* aqueous [VO(C6H5O7)(H2O)2]⁻ ion, octahedral, doublet, ligand bound by 1 alcohol O and 2 carboxyl O, protonated at carboxyl O; ligand, in any protonation state: citrate: B3LYP-D4/C-PCM with 12 explicit outer waters mean bond length from V to the ligand's alcohol O 1.921 Å, mean bond length from V to the ligand's carboxyl O 2.075 Å, mean bond length from V to oxo 1.626 Å, mean bond length from V to water 2.091 Å, number of hydrogen bonds donated to the outer waters 4, number of hydrogen bonds accepted from the outer waters 8